Calculated properties

[DFT (r2SCAN)] BaGdSi4N7 (No. 186): electron mass (in the ab plane) = 0.46 m_e, electron mass (along c) = 0.69 m_e
[r2SCAN+rVV10] KNaLiBr3 (No. 11): electron mass (along b) = 0.38 m_e, electron mass (across that direction) = 0.39 m_e
[DFT (r2SCAN)] Cs3K3MgF8 (No. 166): electron mass (in the ab plane) = 0.62 m_e, electron mass (along c) = 1.0 m_e
[DFT (r2SCAN)] MgZnW2N4 (P-3m1): electron mass (in the ab plane) = 1.0 m_e, electron mass (along c) = 0.38 m_e
[r2SCAN+U] MnInF3 (No. 40): electron mass (along c) = 0.45 m_e, electron mass (along a) = 0.68 m_e, electron mass (along b) = 0.75 m_e
[DFT (r2SCAN)] monoclinic TmO(OH): electron mass (along b) = 0.39 m_e, electron mass (normal to the bc plane) = 0.47 m_e, electron mass (along c) = 0.53 m_e
[r2SCAN+U] RbFeO2 (Pbca): electron mass (along a) = 33 m_e
[r2SCAN+rVV10] Ba3Ta2Se9 (No. 14): electron mass (along b) = 0.86 m_e, electron mass (at 22° from a) = 1.3 m_e, electron mass (at 6° from [101]) = 2.1 m_e